Relaxed structures from a DFT study of Cu substituting for W at the coincidence interface of tetragonal WSi2(110) with Si-terminated 3C-SiC(111)

They can include metastable forms and reference structures, such as a clean host or a free molecule. Learned potentials proposed many of the starting structures, and made any amorphous part.

A periodic cell (C36CuSi84W23), relaxed in r2SCAN with the first 30 atoms held:
144
Lattice="9.0288 0 0 4.4595 7.8506 0 -0.4558 -0.2653 24.1476" pbc="T T T"
Si -0.055 -0.036 20.827
Si 7.448 2.585 20.827
Si 1.467 2.605 20.884
Si 4.468 2.589 20.877
Si 2.936 5.221 20.877
Si 5.922 5.197 20.877
Si 2.953 -0.04 21.004
Si 5.972 -0.029 20.993
Si 8.93 5.203 21.004
C 8.975 1.719 21.373
C 4.418 4.322 21.438
C 2.96 1.753 21.627
C 5.986 1.76 21.574
C 7.391 4.273 21.568
C 10.493 4.323 21.627
C 5.844 6.931 21.568
C 8.92 6.942 21.581
C 11.993 6.951 21.574
Si 8.912 1.683 23.246
Si 4.374 4.296 23.319
Si 4.36 1.635 23.593
W 6.633 2.965 23.634
Si 11.082 5.598 23.593
W 4.332 6.918 23.634
Si 2.108 0.339 23.692
Si 6.671 0.378 23.738
W 2.113 2.98 23.669
Si 8.842 4.28 23.692
Si 6.616 5.601 23.697
W 8.863 6.909 23.809
Si 1.439 -0.017 1.745
Si 1.461 2.602 1.693
Si 5.964 2.614 1.725
Si 3.683 3.895 1.688
Si 8.202 3.876 1.746
Si 3.696 6.512 1.725
Si 5.986 -0.02 1.806
W 3.717 1.284 1.804
W 8.233 1.288 1.809
W 5.941 5.209 1.789
W 10.458 5.214 1.804
Si 8.19 6.518 1.81
Si 2.605 0.643 4.025
Si 7.129 0.647 4.021
Si 4.837 1.943 4.024
Si 9.357 1.943 4.024
W 2.578 3.253 4.045
W 7.09 3.257 4.042
Si 4.83 4.563 4.02
Si 9.351 4.566 4.025
Si 7.058 5.86 4.024
Si 11.583 5.864 4.024
W 4.81 7.174 4.042
W 9.325 7.18 4.069
Si 1.475 -0.015 6.294
Si 5.99 -0.015 6.311
W 3.727 1.3 6.315
W 8.244 1.296 6.29
Si 1.47 2.609 6.301
Si 5.979 2.606 6.296
Si 3.689 3.9 6.303
Si 8.22 3.909 6.294
W 5.954 5.219 6.311
W 10.475 5.217 6.315
Si 3.694 6.531 6.296
Si 8.223 6.539 6.306
W 7.109 3.254 8.545
Si 4.815 4.556 8.546
Si 7.109 5.892 8.543
W 4.816 7.195 8.545
Si 2.618 0.652 8.587
Si 7.143 0.657 8.554
Si 9.351 1.941 8.556
Si 4.859 1.951 8.62
W 2.54 3.232 8.622
Si 9.363 4.575 8.587
Si 11.6 5.882 8.62
W 9.385 7.216 8.598
W 5.969 5.228 10.648
Cu 8.232 1.29 10.652
Si 1.554 -0.063 10.782
W 3.744 1.285 10.85
Si 3.708 3.912 10.829
Si 8.217 4.002 10.782
W 10.471 5.24 10.85
Si 8.207 6.53 10.834
Si 6.034 2.671 10.905
Si 3.779 6.548 10.906
Si 5.985 -0.018 11.016
Si 1.448 2.597 11.04
Si 5.935 5.206 13.176
Si -0.066 -0.079 13.298
Si 3.012 0.035 13.3
Si 4.371 2.506 13.261
Si 7.405 2.597 13.298
Si 2.815 5.178 13.261
Si 9.025 5.218 13.3
Si 5.972 -0.029 13.373
Si 1.413 2.573 13.404
C 4.399 4.311 13.832
C 8.91 1.681 13.914
C 7.458 4.351 13.898
C 5.944 6.951 13.898
C 5.921 1.716 13.964
C 11.923 6.916 13.964
C 8.933 6.95 13.988
C 2.904 1.717 14.064
C 10.434 4.293 14.064
Si 8.94 1.699 15.849
Si 4.414 4.32 15.765
Si 7.446 4.337 15.813
Si 5.926 6.948 15.814
Si 2.933 1.714 15.909
Si 5.934 1.711 15.851
Si 10.445 4.32 15.91
Si 8.924 6.945 15.87
Si 11.926 6.93 15.851
C 5.927 3.466 16.434
C 4.419 6.057 16.434
C 1.426 0.83 16.491
C 4.447 0.83 16.523
C 7.439 0.825 16.473
C 8.933 3.445 16.491
C 2.942 3.463 16.504
C 7.424 6.072 16.492
C 10.425 6.072 16.524
Si 5.934 3.461 18.333
Si 4.418 6.065 18.333
Si 1.44 0.838 18.377
Si 4.451 0.824 18.415
Si 7.449 0.831 18.36
Si 2.944 3.464 18.372
Si 8.946 3.454 18.377
Si 7.43 6.075 18.399
Si 10.421 6.079 18.415
C -0.066 -0.046 18.956
C 1.446 2.592 18.997
C 4.444 2.574 19
C 7.434 2.58 18.956
C 2.911 5.208 19
C 5.924 5.199 18.989
C 2.934 -0.031 19.068
C 5.968 -0.031 19.07
C 8.929 5.181 19.068

A periodic cell (C36CuSi84W23), relaxed in r2SCAN with the first 30 atoms held:
144
Lattice="9.0288 0 0 4.4595 7.8506 0 -0.4558 -0.2653 24.1476" pbc="T T T"
Si -0.055 -0.036 20.827
Si 7.448 2.585 20.827
Si 1.467 2.605 20.884
Si 4.468 2.589 20.877
Si 2.936 5.221 20.877
Si 5.922 5.197 20.877
Si 2.953 -0.04 21.004
Si 5.972 -0.029 20.993
Si 8.93 5.203 21.004
C 8.975 1.719 21.373
C 4.418 4.322 21.438
C 2.96 1.753 21.627
C 5.986 1.76 21.574
C 7.391 4.273 21.568
C 10.493 4.323 21.627
C 5.844 6.931 21.568
C 8.92 6.942 21.581
C 11.993 6.951 21.574
Si 8.912 1.683 23.246
Si 4.374 4.296 23.319
Si 4.36 1.635 23.593
W 6.633 2.965 23.634
Si 11.082 5.598 23.593
W 4.332 6.918 23.634
Si 2.108 0.339 23.692
Si 6.671 0.378 23.738
W 2.113 2.98 23.669
Si 8.842 4.28 23.692
Si 6.616 5.601 23.697
W 8.863 6.909 23.809
Si 1.464 2.556 1.692
Si 5.969 2.565 1.724
Si 3.688 3.85 1.692
Si 8.207 3.828 1.743
Si 3.7 6.466 1.722
Si 5.903 7.787 1.747
W 3.718 1.239 1.806
W 8.235 1.238 1.815
W 5.944 5.161 1.787
W 10.461 5.168 1.801
Si 8.196 6.472 1.809
Si 10.45 7.784 1.811
Si 2.609 0.552 4.03
Si 7.135 0.556 4.03
Si 4.843 1.851 4.03
Si 9.362 1.852 4.036
W 2.585 3.162 4.042
W 7.096 3.167 4.044
Si 4.837 4.475 4.015
Si 9.358 4.477 4.018
Si 7.066 5.773 4.022
Si 11.589 5.777 4.023
W 4.814 7.087 4.049
W 9.329 7.094 4.068
W 3.735 1.162 6.326
W 8.253 1.164 6.304
Si 1.474 2.475 6.301
Si 5.992 2.472 6.291
Si 3.705 3.774 6.291
Si 8.226 3.778 6.287
W 5.968 5.091 6.295
W 10.48 5.096 6.3
Si 3.709 6.409 6.298
Si 8.224 6.407 6.31
Si 5.937 7.702 6.319
Si 10.458 7.704 6.333
W 7.135 3.09 8.536
Si 4.842 4.407 8.516
Si 9.366 4.402 8.521
Si 2.631 0.481 8.615
Si 7.151 0.467 8.639
Si 4.87 1.778 8.585
Si 9.383 1.782 8.619
W 2.59 3.103 8.572
Si 7.115 5.72 8.575
Si 11.614 5.71 8.554
W 4.806 7.002 8.576
W 9.364 7.006 8.633
Cu 10.501 5.014 10.562
Si 3.849 3.644 10.746
W 5.975 5.028 10.657
W 3.737 1.131 10.838
W 8.275 1.086 10.805
Si 6.028 2.442 10.814
Si 8.189 3.687 10.779
Si 5.981 7.641 10.796
Si 5.995 -0.097 10.989
Si 1.49 2.426 11.028
Si 3.754 6.278 11.02
Si 8.248 6.241 11.06
Si 5.937 5.27 13.178
Si -0.075 0.125 13.254
Si 3.023 0.14 13.286
Si 4.389 2.602 13.277
Si 7.497 2.632 13.29
Si 2.942 5.346 13.319
Si 8.91 5.407 13.325
Si 5.967 0.029 13.367
Si 1.443 2.708 13.379
C 5.933 7.051 13.845
C 5.956 1.8 13.917
C 4.427 4.39 13.878
C 7.454 4.408 13.903
C 10.438 4.486 13.907
C 8.986 1.826 14.025
C 11.955 7.06 13.992
C 2.917 1.829 14.056
C 8.926 7.087 14.057
Si 5.954 1.784 15.839
Si 4.432 4.392 15.789
Si 7.454 4.403 15.817
Si 10.452 4.431 15.845
Si 5.932 7.026 15.787
Si 2.944 1.793 15.902
Si 8.976 1.792 15.887
Si 8.93 7.036 15.901
Si 11.943 7.021 15.863
C 5.94 3.529 16.443
C 4.433 6.13 16.436
C 1.45 0.895 16.501
C 4.459 0.917 16.531
C 7.459 0.909 16.483
C 2.934 3.547 16.479
C 8.96 3.542 16.488
C 7.426 6.141 16.486
C 10.438 6.155 16.521
Si 5.943 3.499 18.337
Si 4.428 6.109 18.333
Si 1.453 0.875 18.38
Si 4.459 0.873 18.417
Si 7.457 0.877 18.364
Si 2.941 3.512 18.36
Si 8.961 3.509 18.375
Si 7.432 6.117 18.396
Si 10.429 6.122 18.414
C -0.058 -0.008 18.957
C 1.452 2.63 18.996
C 4.444 2.618 18.998
C 7.448 2.623 18.956
C 2.917 5.248 18.999
C 5.929 5.234 18.991
C 2.943 0.006 19.071
C 5.974 0.01 19.071
C 8.935 5.225 19.07

A periodic cell (C36CuSi84W23), relaxed in r2SCAN with the first 30 atoms held:
144
Lattice="9.0288 0 0 4.4595 7.8506 0 -0.4558 -0.2653 24.1476" pbc="T T T"
Si -0.055 -0.036 20.827
Si 7.448 2.585 20.827
Si 1.467 2.605 20.884
Si 4.468 2.589 20.877
Si 2.936 5.221 20.877
Si 5.922 5.197 20.877
Si 2.953 -0.04 21.004
Si 5.972 -0.029 20.993
Si 8.93 5.203 21.004
C 8.975 1.719 21.373
C 4.418 4.322 21.438
C 2.96 1.753 21.627
C 5.986 1.76 21.574
C 7.391 4.273 21.568
C 10.493 4.323 21.627
C 5.844 6.931 21.568
C 8.92 6.942 21.581
C 11.993 6.951 21.574
Si 8.912 1.683 23.246
Si 4.374 4.296 23.319
Si 4.36 1.635 23.593
W 6.633 2.965 23.634
Si 11.082 5.598 23.593
W 4.332 6.918 23.634
Si 2.108 0.339 23.692
Si 6.671 0.378 23.738
W 2.113 2.98 23.669
Si 8.842 4.28 23.692
Si 6.616 5.601 23.697
W 8.863 6.909 23.809
Si 1.454 2.597 1.692
Si 5.959 2.607 1.721
Si 3.676 3.889 1.686
Si 8.195 3.87 1.743
Si 3.688 6.508 1.721
Si 5.891 7.829 1.743
W 3.709 1.28 1.806
W 8.225 1.282 1.817
W 5.934 5.204 1.793
W 10.452 5.207 1.806
Si 8.186 6.515 1.805
Si 10.438 7.825 1.807
Si 2.592 0.633 4.019
Si 7.117 0.637 4.025
Si 4.824 1.933 4.02
Si 9.342 1.932 4.03
Si 4.819 4.555 4.012
Si 9.338 4.556 4.018
Si 7.044 5.85 4.018
Si 11.571 5.854 4.02
W 2.566 3.244 4.051
W 7.08 3.242 4.053
W 4.794 7.169 4.053
W 9.311 7.17 4.072
Si 1.451 -0.031 6.288
Si 5.97 -0.03 6.307
W 3.711 1.279 6.316
W 8.226 1.282 6.345
Si 1.453 2.596 6.289
Si 5.967 2.592 6.291
Si 3.676 3.889 6.301
Si 8.197 3.892 6.288
W 5.938 5.206 6.309
W 10.452 5.21 6.316
Si 3.68 6.522 6.291
Si 8.197 6.521 6.306
Si 2.602 0.641 8.549
Si 4.812 4.551 8.531
Si 9.35 4.561 8.549
Si 7.058 5.858 8.545
Si 7.103 0.629 8.628
Si 4.826 1.926 8.572
Si 9.356 1.941 8.608
W 2.574 3.249 8.563
W 7.07 3.264 8.589
Si 11.565 5.86 8.572
W 4.808 7.15 8.589
W 9.305 7.166 8.594
Si 1.448 0.15 10.716
Si 8.351 3.801 10.717
Cu 5.928 5.199 10.707
W 3.715 1.27 10.824
W 8.216 1.278 10.809
Si 5.975 2.532 10.787
Si 3.627 3.862 10.791
W 10.446 5.219 10.823
Si 8.196 6.521 10.81
Si 3.63 6.56 10.786
Si 5.962 -0.034 11.04
Si 1.48 2.613 11.187
Si 5.945 5.211 13.167
Si -0.086 0.02 13.264
Si 3.041 0.062 13.272
Si 4.404 2.501 13.262
Si 7.482 2.53 13.264
Si 2.828 5.21 13.261
Si 9.062 5.229 13.272
Si 5.984 -0.022 13.376
Si 1.44 2.589 13.484
C 4.42 4.323 13.784
C 7.479 4.338 13.803
C 5.943 6.976 13.802
C 5.956 1.727 13.961
C 8.958 1.709 14.047
C 11.949 6.941 13.96
C 8.943 6.956 13.979
C 2.946 1.724 14.089
C 10.461 4.325 14.088
Si 5.956 1.716 15.847
Si 4.433 4.331 15.757
Si 7.462 4.339 15.782
Si 11.941 6.946 15.847
Si 5.937 6.961 15.782
Si 2.961 1.718 15.925
Si 8.96 1.711 15.905
Si 10.463 4.342 15.925
Si 8.94 6.954 15.862
C 5.945 3.476 16.416
C 4.436 6.068 16.416
C 1.452 0.83 16.499
C 4.47 0.834 16.528
C 7.451 0.832 16.493
C 2.963 3.475 16.5
C 8.945 3.468 16.499
C 7.432 6.076 16.458
C 10.44 6.09 16.528
Si 5.945 3.467 18.327
Si 4.428 6.072 18.327
Si 1.454 0.836 18.382
Si 4.465 0.826 18.418
Si 7.454 0.834 18.37
Si 2.955 3.471 18.372
Si 8.951 3.467 18.382
Si 7.436 6.079 18.387
Si 10.43 6.089 18.418
C -0.057 -0.042 18.955
C 1.454 2.597 18.99
C 4.454 2.578 18.996
C 7.441 2.586 18.955
C 2.92 5.215 18.996
C 5.931 5.203 18.982
C 2.945 -0.03 19.065
C 5.976 -0.026 19.079
C 8.935 5.191 19.065

A periodic cell (C36CuSi84W23), relaxed in r2SCAN with the first 30 atoms held:
144
Lattice="9.0288 0 0 4.4595 7.8506 0 -0.4558 -0.2653 24.1476" pbc="T T T"
Si -0.055 -0.036 20.827
Si 7.448 2.585 20.827
Si 1.467 2.605 20.884
Si 4.468 2.589 20.877
Si 2.936 5.221 20.877
Si 5.922 5.197 20.877
Si 2.953 -0.04 21.004
Si 5.972 -0.029 20.993
Si 8.93 5.203 21.004
C 8.975 1.719 21.373
C 4.418 4.322 21.438
C 2.96 1.753 21.627
C 5.986 1.76 21.574
C 7.391 4.273 21.568
C 10.493 4.323 21.627
C 5.844 6.931 21.568
C 8.92 6.942 21.581
C 11.993 6.951 21.574
Si 8.912 1.683 23.246
Si 4.374 4.296 23.319
Si 4.36 1.635 23.593
W 6.633 2.965 23.634
Si 11.082 5.598 23.593
W 4.332 6.918 23.634
Si 2.108 0.339 23.692
Si 6.671 0.378 23.738
W 2.113 2.98 23.669
Si 8.842 4.28 23.692
Si 6.616 5.601 23.697
W 8.863 6.909 23.809
Si 1.455 2.597 1.688
Si 5.961 2.609 1.722
Si 3.679 3.892 1.685
Si 8.197 3.873 1.743
Si 3.69 6.51 1.722
Si 5.894 7.83 1.742
W 3.712 1.28 1.793
W 8.227 1.284 1.805
W 5.936 5.205 1.781
W 10.453 5.211 1.793
Si 8.185 6.515 1.812
Si 10.442 7.828 1.811
Si 2.59 0.631 4.017
Si 7.12 0.641 4.027
Si 4.832 1.935 4.019
Si 9.346 1.935 4.027
W 2.567 3.245 4.012
W 7.081 3.247 4.034
Si 4.819 4.556 4.006
Si 9.334 4.557 4.017
Si 7.048 5.853 4.019
Si 11.575 5.862 4.019
W 4.798 7.17 4.034
W 9.314 7.173 4.064
Si 1.462 -0.02 6.297
Si 5.98 -0.023 6.321
W 3.711 1.286 6.286
W 8.24 1.292 6.3
Si 1.457 2.599 6.27
Si 5.959 2.592 6.295
Si 3.677 3.892 6.251
Si 8.211 3.897 6.297
W 5.926 5.201 6.279
W 10.457 5.209 6.285
Si 3.673 6.518 6.294
Si 8.195 6.522 6.308
Cu 2.574 3.248 8.419
W 7.077 3.241 8.52
Si 4.822 4.558 8.509
W 4.791 7.17 8.52
Si 2.602 0.635 8.604
Si 7.107 0.634 8.642
Si 4.828 1.913 8.61
Si 9.323 1.923 8.61
Si 9.344 4.566 8.603
Si 7.074 5.869 8.551
Si 11.554 5.87 8.61
W 9.319 7.176 8.553
W 5.913 5.194 10.63
Si 1.463 -0.019 10.823
W 3.703 1.268 10.833
W 8.24 1.293 10.798
Si 3.621 3.859 10.776
Si 8.212 3.899 10.823
W 10.437 5.211 10.833
Si 8.156 6.5 10.842
Si 5.948 2.631 10.857
Si 3.702 6.49 10.857
Si 5.984 -0.02 11.011
Si 1.455 2.599 11.197
Si 5.939 5.208 13.16
Si -0.076 0.03 13.281
Si 3.024 0.046 13.295
Si 4.4 2.513 13.275
Si 7.494 2.535 13.281
Si 2.836 5.201 13.275
Si 9.04 5.223 13.296
Si 5.974 -0.027 13.365
Si 1.443 2.591 13.493
C 4.41 4.318 13.832
C 7.473 4.332 13.857
C 5.935 6.975 13.857
C 5.956 1.722 13.954
C 11.946 6.944 13.955
C 8.94 6.954 13.99
C 2.948 1.717 14.095
C 8.962 1.712 14.069
C 10.456 4.331 14.095
Si 5.954 1.716 15.845
Si 4.426 4.327 15.765
Si 7.463 4.336 15.794
Si 11.94 6.945 15.845
Si 5.933 6.963 15.794
Si 2.959 1.715 15.931
Si 8.963 1.712 15.918
Si 10.459 4.342 15.931
Si 8.936 6.952 15.868
C 5.941 3.473 16.429
C 4.431 6.066 16.43
C 1.451 0.831 16.521
C 4.47 0.833 16.536
C 7.449 0.831 16.499
C 2.956 3.471 16.515
C 8.945 3.467 16.521
C 7.431 6.076 16.475
C 10.438 6.091 16.536
Si 5.943 3.465 18.328
Si 4.426 6.072 18.328
Si 1.454 0.837 18.389
Si 4.463 0.826 18.419
Si 7.453 0.833 18.37
Si 2.952 3.469 18.376
Si 8.952 3.466 18.389
Si 7.435 6.078 18.389
Si 10.429 6.089 18.419
C -0.059 -0.043 18.964
C 1.454 2.597 19.006
C 4.453 2.577 19.004
C 7.44 2.585 18.964
C 2.918 5.214 19.004
C 5.93 5.202 18.99
C 2.945 -0.031 19.076
C 5.975 -0.027 19.087
C 8.934 5.191 19.076

A periodic cell (C36CuSi84W23), relaxed in r2SCAN with the first 30 atoms held:
144
Lattice="9.0288 0 0 4.4595 7.8506 0 -0.4558 -0.2653 24.1476" pbc="T T T"
Si -0.055 -0.036 20.827
Si 7.448 2.585 20.827
Si 1.467 2.605 20.884
Si 4.468 2.589 20.877
Si 2.936 5.221 20.877
Si 5.922 5.197 20.877
Si 2.953 -0.04 21.004
Si 5.972 -0.029 20.993
Si 8.93 5.203 21.004
C 8.975 1.719 21.373
C 4.418 4.322 21.438
C 2.96 1.753 21.627
C 5.986 1.76 21.574
C 7.391 4.273 21.568
C 10.493 4.323 21.627
C 5.844 6.931 21.568
C 8.92 6.942 21.581
C 11.993 6.951 21.574
Si 8.912 1.683 23.246
Si 4.374 4.296 23.319
Si 4.36 1.635 23.593
W 6.633 2.965 23.634
Si 11.082 5.598 23.593
W 4.332 6.918 23.634
Si 2.108 0.339 23.692
Si 6.671 0.378 23.738
W 2.113 2.98 23.669
Si 8.842 4.28 23.692
Si 6.616 5.601 23.697
W 8.863 6.909 23.809
Si 1.453 2.596 1.696
Si 5.957 2.608 1.723
Si 3.677 3.89 1.693
Si 8.197 3.869 1.744
Si 3.688 6.506 1.723
Si 5.891 7.83 1.743
W 3.708 1.282 1.794
W 8.225 1.282 1.808
W 5.933 5.203 1.782
W 10.453 5.206 1.794
Si 8.184 6.514 1.807
Si 10.439 7.826 1.806
Si 2.586 0.631 4.019
Si 7.114 0.636 4.025
Si 4.827 1.935 4.021
Si 9.34 1.931 4.037
W 2.564 3.242 4.042
W 7.076 3.244 4.035
Si 4.816 4.553 4.015
Si 9.333 4.551 4.019
Si 7.046 5.851 4.016
Si 11.573 5.856 4.021
W 4.794 7.166 4.035
W 9.311 7.169 4.044
Si 1.46 -0.028 6.295
Si 5.963 -0.034 6.297
W 3.705 1.282 6.288
W 8.211 1.274 6.302
Si 1.441 2.589 6.307
Si 5.957 2.583 6.296
Si 3.679 3.891 6.299
Si 8.204 3.897 6.295
W 5.948 5.212 6.283
W 10.453 5.203 6.287
Si 3.666 6.519 6.296
Si 8.2 6.522 6.277
W 7.085 3.243 8.524
Si 4.801 4.545 8.54
Si 7.056 5.857 8.525
W 4.797 7.173 8.524
Cu 9.313 7.171 8.468
Si 2.594 0.646 8.599
Si 7.135 0.648 8.623
Si 4.818 1.927 8.611
Si 9.348 1.936 8.636
W 2.558 3.239 8.555
Si 9.35 4.551 8.599
Si 11.562 5.852 8.611
W 5.966 5.222 10.637
Si 1.476 -0.037 10.828
W 3.734 1.284 10.828
W 8.204 1.27 10.802
Si 3.687 3.896 10.828
Si 8.205 3.915 10.828
W 10.467 5.226 10.828
Si 5.965 2.622 10.851
Si 3.704 6.506 10.85
Si 8.2 6.523 10.855
Si 5.968 -0.032 11.095
Si 1.446 2.592 11.078
Si 5.952 5.215 13.166
Si -0.071 0.024 13.28
Si 3.028 0.041 13.301
Si 4.415 2.523 13.269
Si 7.492 2.542 13.28
Si 2.852 5.208 13.269
Si 9.038 5.227 13.301
Si 5.989 -0.019 13.397
Si 1.454 2.597 13.446
C 4.425 4.326 13.836
C 7.48 4.334 13.866
C 5.941 6.978 13.866
C 5.962 1.733 13.973
C 8.978 1.721 14.039
C 11.959 6.943 13.973
C 8.944 6.956 14
C 2.951 1.727 14.069
C 10.466 4.328 14.069
Si 4.436 4.332 15.767
Si 7.466 4.338 15.799
Si 5.938 6.965 15.799
Si 2.962 1.721 15.916
Si 5.961 1.724 15.852
Si 8.974 1.719 15.904
Si 10.466 4.341 15.917
Si 11.95 6.946 15.852
Si 8.938 6.953 15.873
C 5.947 3.477 16.438
C 4.439 6.068 16.438
C 1.458 0.836 16.514
C 4.472 0.837 16.531
C 7.46 0.837 16.493
C 2.962 3.474 16.506
C 8.954 3.47 16.514
C 7.434 6.078 16.481
C 10.444 6.09 16.531
Si 5.947 3.468 18.332
Si 4.431 6.073 18.332
Si 1.458 0.84 18.386
Si 4.465 0.829 18.417
Si 7.459 0.837 18.368
Si 2.955 3.47 18.372
Si 8.957 3.468 18.386
Si 7.438 6.08 18.393
Si 10.432 6.088 18.417
C -0.055 -0.04 18.963
C 1.457 2.599 19.003
C 4.455 2.579 19.003
C 7.445 2.587 18.963
C 2.921 5.215 19.003
C 5.933 5.204 18.994
C 2.947 -0.029 19.075
C 5.978 -0.025 19.081
C 8.938 5.192 19.075

A periodic cell (C36CuSi84W23), relaxed in r2SCAN with the first 30 atoms held:
144
Lattice="9.0288 0 0 4.4595 7.8506 0 -0.4558 -0.2653 24.1476" pbc="T T T"
Si -0.055 -0.036 20.827
Si 7.448 2.585 20.827
Si 1.467 2.605 20.884
Si 4.468 2.589 20.877
Si 2.936 5.221 20.877
Si 5.922 5.197 20.877
Si 2.953 -0.04 21.004
Si 5.972 -0.029 20.993
Si 8.93 5.203 21.004
C 8.975 1.719 21.373
C 4.418 4.322 21.438
C 2.96 1.753 21.627
C 5.986 1.76 21.574
C 7.391 4.273 21.568
C 10.493 4.323 21.627
C 5.844 6.931 21.568
C 8.92 6.942 21.581
C 11.993 6.951 21.574
Si 8.912 1.683 23.246
Si 4.374 4.296 23.319
Si 4.36 1.635 23.593
W 6.633 2.965 23.634
Si 11.082 5.598 23.593
W 4.332 6.918 23.634
Si 2.108 0.339 23.692
Si 6.671 0.378 23.738
W 2.113 2.98 23.669
Si 8.842 4.28 23.692
Si 6.616 5.601 23.697
W 8.863 6.909 23.809
Si 1.456 2.589 1.693
Si 5.963 2.6 1.729
Si 3.68 3.882 1.69
Si 8.201 3.862 1.748
Si 3.694 6.501 1.724
Si 5.894 7.821 1.745
W 3.713 1.272 1.802
W 8.229 1.276 1.805
W 5.938 5.194 1.777
W 10.456 5.202 1.802
Si 8.188 6.505 1.809
Si 10.445 7.821 1.809
Si 2.595 0.618 4.027
Si 7.123 0.623 4.029
Si 4.829 1.917 4.028
Si 9.351 1.919 4.035
W 2.569 3.229 4.031
W 7.086 3.23 4.048
Si 4.818 4.537 4.005
Si 9.347 4.544 4.026
Si 7.058 5.839 4.013
Si 11.58 5.844 4.029
W 4.803 7.152 4.03
W 9.32 7.158 4.058
Si 1.453 -0.065 6.308
Si 5.991 -0.046 6.315
W 3.703 1.259 6.306
W 8.239 1.257 6.309
Si 1.454 2.57 6.3
Si 5.963 2.567 6.299
Si 3.689 3.877 6.285
Si 8.218 3.88 6.299
W 5.952 5.174 6.254
W 10.474 5.197 6.304
Si 3.705 6.5 6.308
Si 8.198 6.501 6.294
W 2.558 3.236 8.548
W 7.086 3.233 8.52
Si 4.809 4.529 8.506
Si 7.082 5.847 8.514
Si 7.101 0.65 8.644
Si 2.626 0.655 8.607
Si 4.832 1.924 8.602
Si 9.335 1.946 8.64
Si 9.335 4.548 8.596
Si 11.532 5.836 8.615
Cu 4.774 7.198 8.593
W 9.322 7.171 8.555
W 5.912 5.245 10.609
W 3.693 1.279 10.82
W 8.222 1.27 10.809
Si 5.95 2.641 10.82
Si 3.667 3.9 10.809
Si 8.188 3.921 10.803
W 10.454 5.23 10.821
Si 8.16 6.516 10.826
Si 1.441 -0.004 10.857
Si 3.691 6.526 10.887
Si 5.964 -0.01 11.043
Si 1.437 2.61 11.13
Si 5.938 5.224 13.159
Si -0.09 0.045 13.285
Si 3.012 0.062 13.286
Si 4.392 2.529 13.264
Si 7.482 2.553 13.276
Si 2.838 5.224 13.27
Si 9.036 5.24 13.283
Si 5.969 -0.01 13.376
Si 1.437 2.611 13.463
C 4.411 4.335 13.826
C 7.47 4.348 13.849
C 5.926 6.989 13.853
C 5.947 1.742 13.954
C 8.928 6.969 13.984
C 11.937 6.96 13.97
C 2.936 1.737 14.077
C 8.959 1.736 14.053
C 10.454 4.345 14.076
Si 5.95 1.73 15.843
Si 4.425 4.34 15.763
Si 7.458 4.348 15.791
Si 5.927 6.973 15.793
Si 2.952 1.729 15.919
Si 8.96 1.728 15.91
Si 10.456 4.352 15.92
Si 8.929 6.963 15.863
Si 11.935 6.957 15.851
C 5.939 3.485 16.429
C 4.427 6.077 16.431
C 1.447 0.843 16.513
C 4.464 0.845 16.527
C 7.447 0.846 16.495
C 2.953 3.483 16.507
C 8.944 3.48 16.514
C 7.425 6.086 16.473
C 10.432 6.1 16.532
Si 5.941 3.472 18.328
Si 4.424 6.078 18.329
Si 1.452 0.844 18.386
Si 4.46 0.833 18.415
Si 7.452 0.842 18.369
Si 2.95 3.475 18.372
Si 8.951 3.474 18.386
Si 7.432 6.085 18.389
Si 10.426 6.094 18.417
C -0.061 -0.036 18.962
C 1.452 2.603 19.002
C 4.45 2.583 19.001
C 7.439 2.592 18.962
C 2.915 5.219 19.002
C 5.928 5.208 18.99
C 2.942 -0.025 19.073
C 5.972 -0.021 19.082
C 8.932 5.197 19.075
